Computed values

We ran PBEsol on hexagonal BaCu2Si [P63/mmc] and found that its bulk modulus is 66 GPa.

When rhombohedral Th3Pt4 [R-3] is calculated with PBEsol, the bulk modulus is 143 GPa.

We ran PET-OMAD-S (machine-learned potential) on HfZrTa2W4C8 [P-1] and found that its bulk modulus is 306 GPa.

We ran PBEsol on orthorhombic Ta4Ga2N [Pbam] and found that its bulk modulus is 212 GPa.